Simulation summary

We ran HSE06 on V_As near the Al2O3/As-terminated GaAs(001) interface (3.6 Å into the GaAs from interface 1, the upper As-terminated (001) face of GaAs against Al2O3, at a site bonded to 4 Ga) (remark: one site in one model; a metastable level; includes a wider rearrangement of the stack; the defect moves or rebonds away from this site; this method missed its lab check) and found that its (+1/0) charge transition level above the VBM of GaAs is 0.74 eV, its distance below the GaAs CBM of the Fermi level at which charge states +1 and 0 have equal formation energy is 0.51 eV, its (+1/0) charge transition level above the VBM of amorphous Al2O3 is 4.70 eV and its CTL (+1/0) depth below the a-Al2O3 CBM is 0.74 eV.